Calculated properties

With GGA-PBEsol, we obtain for Cu3Al5 (Amm2) a density of electronic states g(E) within roughly 0.2 eV on either side of the Fermi level of 0.324 states/eV per atom.

With GGA-PBEsol, we obtain for BaCu2S2 (I4_1/amd) (ε_biax = -3% in the (001) plane, all other strains zero) a lowest zone-centre optic mode frequency (negative when imaginary) of -30.58 cm⁻¹.

Calculations on AsSeCl (C2/m) (at p = 1 GPa) with HSE06+D3(BJ) (remark: without LO-TO splitting) yield a highest-frequency Γ mode without LO–TO splitting of 294 cm⁻¹.

Experimentally, PbS (Fm-3m) has a band gap of 0.42 eV (NaCl type). With LDA, we obtain for galena (PbS) (Fm-3m) (remark: doubtful: the gap is so narrow that the bands may be crossed or inverted) a calculated band gap of 0.03 eV.

With HSE, we obtain for CuF3 (P6322) a calculated band gap of 0.00 eV.

Calculations on Ga3NP2 (Imm2) (biaxially strained by +1.6% in the (001) plane) with r²SCAN yield a strain energy of 4.455 meV atom⁻¹ and a mean in-plane stress (negative in compression) of 2.617 GPa.

Calculations on PtAu2Al (I-4m2) with MACE-MPA-0 (machine-learned potential) yield a formation energy from the elements of -0.35 eV/atom.

With r²SCAN, we obtain for ordered Mg0.75Zn0.25O (R-3m) (uniaxial strain ∥ [0001]: -0.5%) a strain energy of 0.275 meV atom⁻¹ and a σ_uniaxial (tensile > 0) of -1.663 GPa.

With LDA, we obtain for ordered Ba0.5Ca0.5F (R-3m) (remark: without LO-TO splitting) a highest-frequency Γ mode without LO–TO splitting of 340 cm⁻¹.

Calculations on YIn2Te2S2 (Cm) with r²SCAN yield a density of electronic states g(E) within roughly 0.2 eV on either side of the Fermi level of 0.296 states/eV per atom.

With r²SCAN, we obtain for GeSbO2I (I4mm) a volume per atom of 19.4 Å³ per atom.

With mTASK, we obtain for ordered Sn0.25Ge0.75Se (Pm) an electron effective mass of 0.25 m₀.